Computed values

compound & symmetry & case & functional & volume per atom [Å^3/atom] \\
\hline
B2Cl3I3 & P-6 & at 1 GPa & r²SCAN+D3(BJ) & 31.1 \\
Al3 As1 Ga2 Sb4 & Cm & +2% axial strain in the [010] direction & DFT (PBEsol) & 28.0 \\